We ran optB86b-vdW on the AbA BcB AbA CaC AbA polytype of 5-layer WSe2 (stacking listed bottom to top, anions in uppercase) (remark: not checked against measurements) and found that its van der Waals gap between the facing atomic planes of layers 1 and 2 from the bottom is 3.197 Å, its van der Waals gap between the facing atomic planes of layers 2 and 3 from the bottom is 3.197 Å, its van der Waals gap between the facing atomic planes of layers 3 and 4 from the bottom is 3.198 Å and its van der Waals gap between the facing atomic planes of layers 4 and 5 from the bottom is 3.199 Å. When 5-layer MoS2 with AbA BcB AbA BcB AbA stacking (stacking listed bottom to top, anions in uppercase) is calculated with optB86b-vdW (remark: not checked against measurements), the van der Waals gap between the facing atomic planes of layers 1 and 2 from the bottom is 3.034 Å, the van der Waals gap between the facing atomic planes of layers 2 and 3 from the bottom is 3.034 Å, the van der Waals gap between the facing atomic planes of layers 3 and 4 from the bottom is 3.034 Å and the van der Waals gap between the facing atomic planes of layers 4 and 5 from the bottom is 3.034 Å. We ran rev-vdW-DF2 on a stack of MoSe2, MoSe2 and WSe2 (bottom to top) in AbA CaC BcB stacking (sites lettered from the bottom, anions in capitals, strained to a common lattice) (remark: not checked against measurements) and found that its van der Waals gap between the facing atomic planes of layers 1 and 2 from the bottom is 3.155 Å and its van der Waals gap between the facing atomic planes of layers 2 and 3 from the bottom is 3.167 Å. We ran optB86b-vdW on a 5-layer stack of WS2 in AbA CaC AcA BaB AbA stacking (stacking listed bottom to top, anions in uppercase) (remark: not checked against measurements) and found that its van der Waals gap between the facing atomic planes of layers 1 and 2 from the bottom is 3.068 Å, its van der Waals gap between the facing atomic planes of layers 2 and 3 from the bottom is 3.075 Å, its van der Waals gap between the facing atomic planes of layers 3 and 4 from the bottom is 3.067 Å and its van der Waals gap between the facing atomic planes of layers 4 and 5 from the bottom is 3.077 Å.